First-principles data

At the PBEsol level, MnFeCo3Ni2Pd (space group P-1, #2) shows a computed energy gap of 0.0 eV.
At the HSE06 level, a (110)-oriented surface of TiNb (space group Pm-3m, #221) (4.6 Å film) shows a computed energy gap of 0.0 eV.
According to HISS, the (110) surface of Ni3CuAl2 (space group P4/mmm) (8.2 Å film) has a computed energy gap of 0.0 eV.
At the HSE06 level, a (100) film of Mg4Pt2Ga3 (about 14 Å thick (on the ordered crystal's own axes), with Li for the outermost Mg) shows a computed energy gap of 0.0 eV.
At the B3LYP+SOC level, Al2SbP (space group P-4m2) shows a computed energy gap of 1.7 eV.
According to HSE06, a (10-10)-oriented surface of Hf2Ni4ZnGa (space group P-3m1, #164) (10.5 Å film) has a computed energy gap of 0.0 eV.
According to HSE12, the (001) surface of Ta2NiGe (space group P21/m) (13.1 Å film) has a computed energy gap of 0.0 eV.
At the LDA level, Ag2HgGeTe2S2 (space group C2) (remark: doubtful: the gap is so narrow that the bands may be crossed or inverted) shows a computed energy gap of 0.1 eV.
According to HSE06, the (100) surface of BaCu2P2 (space group P4/nmm) (4.2 Å film) has a computed energy gap of 0.0 eV.
According to mBEEF, a (001)-oriented surface of KTlCl4 (space group I41/a, #88) (3.8 Å film) has a computed energy gap of 3.7 eV.
At the HSE06 level, the (100) surface of Ce2Pd2Pb (space group P4/mbm) (3.9 Å film) shows a computed energy gap of 0.0 eV.
According to HSE06, the (101) surface of Zr4NiBi2 (space group I4/mcm) (6.9 Å film) has a computed energy gap of 0.0 eV.
According to LDA, the (110) surface of RuIr (space group I41/amd) (5.4 Å film) has a computed energy gap of 0.0 eV.
At the PBEsol level, a (10-10)-oriented surface of PtCu4Ga (space group P-3m1, #164) (7.2 Å film) shows a computed energy gap of 0.0 eV.
At the PBEsol level, the (110) surface of BaY4In5 (space group P4/mmm) (10.7 Å film) shows a computed energy gap of 0.0 eV.
According to PBEsol+DMFT, Fe2Ir3Zn (space group P4/mmm, #123) has a computed energy gap of 0.0 eV.